Simulation summary

AgSr2Zn (space group #38), (0 1 0) slab, slab thickness = 6.8 Å by DFT-r2SCAN -> N(E) within ~0.2 eV of EF 0.772 states/eV per atom
CoIr2Zn (space group #99), (1 1 0) slab, slab thickness = 7.6 Å by DFT-r2SCAN -> magnetization M 0.55 Bohr magnetons per atom
AuIn2SbSn2 (space group #166), (11-20) slab, slab thickness = 5.4 Å by HSEsol -> work function 4.07 eV
Al2CoSi2 (space group #12), (0 1 0) slab, slab thickness = 5.5 Å by DFT (LDA) -> theoretical energy band gap 0.00 eV
Sc4Ni2GaGe4 (space group C2/m), (110) surface, 7.6 Å film by DFT-HSE06 -> work function 3.31 eV
Al2Tm (space group #227) by DFT-HSE06 -> highest spin magnetic moment among all atomic sites 1.625 μB
FePt3 (space group #194), neutral Fe vacancy defect (Vac_Fe), 24 atoms per supercell by DFT-HSE06 -> N(E) within ~0.4 eV of EF 0.475 states/eV per atom, spin polarization around the Fermi energy -17.81 %, total magnetization of the cell 27.12 μB, highest spin magnetic moment among all atomic sites 3.771 μB
Pt2Ta5Ti (space group #115) by DFT-PBEsol -> atomic volume 16.7 Å3/atom
Ba2SiSnZn2 (space group #187), (11-20) slab, slab thickness = 9.0 Å by r2SCAN+SOC -> electron affinity χ 2.91 eV
FeS6Ta2 (space group #12), 2D sheet, 2-layer-thick film by DFT-r2SCAN -> magnetization M 0.27 Bohr magnetons per atom
InSbSe3, neutral Sb-on-In antisite in a sheet, 35-atom cell by DFT-r2SCAN -> thickness t measured between outermost atomic centres 6.716 Å, average outward breathing displacement of the defect's nearest neighbours 0.098 Å, max. displacement of host atoms 0.171 Å
ordered Sr0.8Ca0.2Te (space group #139), (1 1 0) slab, slab thickness = 9.8 Å by DFT-r2SCAN -> theoretical minimum direct band gap 2.315 eV